Mg6Ir2Ag (P-3m1)
functional: MACE-MPA-0 (machine-learned potential)
lowest q = 0 optical phonon frequency ν_opt (minus sign if imaginary): 56.46 cm⁻¹

FePd2Ni6 (#12)
functional: PET-OMat-S (machine-learned potential)
lowest q = 0 optical phonon frequency ν_opt (minus sign if imaginary): 130.3 cm⁻¹

ordered Ba0.5Sr0.5InSb (#164)
functional: PET-MAD-S 1.6 (machine-learned potential)
lowest q = 0 optical phonon frequency ν_opt (minus sign if imaginary): 56.94 cm⁻¹

ordered Sn0.1Si0.4Ge0.5 (#44)
functional: MACE-MPA-0 (machine-learned potential)
lowest q = 0 optical phonon frequency ν_opt (minus sign if imaginary): 62.25 cm⁻¹